Q: What does r²SCAN give for Ca2Au3GaAl4 [P-4m2]?
A: The density of states at the Fermi level is 0.41 per eV per atom.

Task: estimate the r²SCAN result for HfTi3 [Pmmn].
Answer: N(E_F) including spin-orbit coupling 0.84 per eV per atom and E_coh (SOC) 4.96 eV per atom

Q: What does r²SCAN+rVV10 give for CuNiSr₂ [P6₃/mmc, #194]?
A: The d_NN(Ni–Cu) is 2.41 Å and the d_NN(Sr–Ni) is 3.12 Å.

Q: What does r²SCAN give for La₂Pd₅Si [I4mm, #107]?
A: The V/N is 20.8 Å³ per atom.